Computed values

crystal  symmetry  case  functional  remark  result
triclinic Bi2 Mg2 Sr1  P1̄  Na-for-Sr substitution (NaSr), 1 in 5  r²SCAN  -  lattice constant a 4.689 Å; lattice constant b 4.686 Å; lattice constant c 7.533 Å; mean distance from the doped site to its 6 nearest neighbours 3.584 Å; change in volume per atom -1.433 %
cubic Pu1 Rh2  Fd3̄m  Ni-for-Rh substitution (NiRh), 1 in 16  GGA-PBEsol  -  lattice constant a 7.388 Å; mean distance from the doped site to its 6 nearest neighbours 2.544 Å; change in volume per atom -0.962 %
As1 Ga1  -  Ir-for-Ga substitution (IrGa), 1 in 16  r²SCAN  -  lattice constant a 5.663 Å; mean distance from the doped site to its 4 nearest neighbours 2.395 Å; change in volume per atom -0.185 %
Ca3Pd7Ag2  C2/m  -  r²SCAN  -  lattice constant a 9.383 Å; lattice constant b 5.417 Å; lattice constant c 9.420 Å
rhombohedral K1 P3 Zn4  R3̄m  Ga-for-Zn substitution (GaZn) (4-fold site), 1 in 16  r²SCAN  -  lattice constant a 4.032 Å; lattice constant c 34.17 Å; mean distance from the doped site to its 4 nearest neighbours 2.466 Å; change in volume per atom 0.646 %
tetragonal Co1 Ru1 Y2  P4/mmm  Rh-for-Co substitution (RhCo), 1 in 8  r²SCAN  doubtful: the cells may be in different spin or electronic states, so their differences needn't come from the stated change  lattice constant a 4.799 Å; lattice constant c 3.390 Å; mean distance from the doped site to its 8 nearest neighbours 2.955 Å; change in volume per atom 2.523 %
monoclinic Ba1 O8 V3  P2₁/m  Cl-for-O substitution (Cl_O) (site 6 of 6), 6.25% Cl  HSE  -  lattice constant a 7.530 Å; lattice constant b 5.594 Å; lattice constant c 8.602 Å; mean distance from the doped site to its 2 nearest neighbours 2.492 Å; change in volume per atom 7.162 %
orthorhombic Mg1 N2 Zr1  Pnma  -  r²SCAN  -  lattice constant a 6.426 Å; lattice constant b 4.468 Å; lattice constant c 7.400 Å